Crystal & Method & Remark & log10 of the forward rate constant in s⁻¹ at 200 °C & log10 of the forward rate constant in s⁻¹ at 300 °C & log10 of the forward rate constant in s⁻¹ at 400 °C & log10 of the reverse rate constant in s⁻¹ at 300 °C, per site at unit coverages \\
\hline
reaction MoO(Cp)* → Mo(Cp)* + O* on Mo(321) & harmonic transition-state theory on RPBE//rev-vdW-DF2 & - & 7.2 & 8.2 & 8.9 & 9.7 \\
H loss from cyclo[CCH(O)CHCHCHCH]* to the surface, giving cyclo[CCCH(O)CHCHCH]* + H*, on Ru(10-11) & harmonic transition-state theory on rev-vdW-DF2 & this method missed its lab check on barriers & 9.2 & 9.9 & 10.4 & 8.5 \\